BaCaLa (P4/nmm), (100) surface, 3.9 Å film by HSE06 (remark: doubtful: a label or description may not fit the structure that was computed) → WF 2.4 eV